When the point defect Hf_{i} in baddeleyite-type HfO2 (net spin 0 μB at charge +4 and 1 μB at charge +3) is calculated with DFT-HSE06 (remark: an unsure charge correction; the host also self-traps holes; such values missed their lab check), the emission width at 0 K (hole capture at charge +3) is 0.49 eV.